rev-vdW-DF2//r²SCAN+rVV10 predicts that the reaction La(PF3)2* + 3 Cl* → La vacancy + LaCl3(PF3)2(g) at a top La atom (originally bonded to 8 Cl) on LaCl₃ (101̄0) surface (1.96 nm² slab cell) (remark: not checked against measurements; a state may be metastable) has a desorption energy of the etch product of 3.55 eV.